First-principles data

Compound & Symmetry & System & Theory & Remark & Result \\
\hline
nitratine (NaNO$_{3}$) & - & under biaxial strain of -1.2% in the (0001) plane & PBE+D3 & - & energy relative to the unstrained structure 0.730 meV/atom; average of the two in-plane principal stresses (tension taken as positive) -0.767 GPa \\
B$_{4}$Sb$_{2}$AsP & P-42m & - & DFT (PBE) & - & frequency of the lowest Γ-point optical mode (negative values denote imaginary frequencies) 134.9 cm^-1 \\
Ba3Ti2PbO9 & Cmmm & - & DFT (PBEsol) & - & enthalpy of formation -2.69 eV/atom \\
Fe3Co & R-3m & +0.5% uniaxial strain along [11-20] & DFT (PBE) & - & lattice constant c 24.21 Å; crystallographic density D$_{x}$ 8.695 g/cm³; average nearest-neighbor distance ⟨d$_{NN}$⟩ 2.466 Å; shortest Co nearest-neighbour distance 2.484 Å; first-shell Co bond distance (max.) 2.496 Å; mean transverse strain ε$_{trans}$ -0.105 % \\
rock-salt TiC & - & 12 GPa & GFN1-xTB (tight binding) & without LO-TO splitting & highest-frequency Γ mode without LO–TO splitting 426 cm^-1 \\
ordered Sn$_{1.5}$Ge$_{0.5}$SiN$_{4}$ & Pm & - & GLLB-SC & - & effective mass of electrons 0.25 m_0 \\
Zn4S3Se & Pm & - & DFT-LDA & - & calculated minimum direct energy gap 2.145 eV \\
PtAl & R-3m & - & DFT (PBEsol) & - & density of electronic states g(E) within roughly 0.2 eV on either side of the Fermi level 0.272 states/eV per atom; mean Fermi velocity ⟨v$_{F}$⟩ 9.646 10⁵ m/s; Hill shear modulus 61.85 GPa; isotropic Young's modulus in the Voigt–Reuss–Hill (VRH) scheme 167.5 GPa; ΔE (vs. P213 phase) 261.7 meV/atom; Voigt-Reuss-Hill Poisson ratio ν$_{VRH}$ 0.354 \\
YbCrMnBi$_{2}$ & P3m1 & (0001) biaxial strain, ε$_{∥}$ = +3%, ε$_{⊥}$ = 0 & DFT (PBE) & 4f moments left out & density of electronic states g(E) within roughly 0.2 eV on either side of the Fermi level 0.511 states/eV per atom; spin polarization P close to the Fermi level -52.47 %; largest local spin magnetic moment μ$_{spin}$ 3.976 Bohr magnetons; energy relative to the unstrained structure 11.78 meV/atom; average of the two in-plane principal stresses (tension taken as positive) 2.306 GPa \\
LaRh4Co3O12 & Im-3 & - & PBE+U & - & unit-cell parameter a 7.521 Å \\
NiPd & R-3m & - & DFT (PBEsol) & doubtful & spin polarization P close to the Fermi level -76.24 % \\
TiSnS$_{4}$ & C2/m & - & r2SCAN meta-GGA & doubtful: it includes the strain energy of another functional's geometry & enthalpy of formation -0.94 eV/atom \\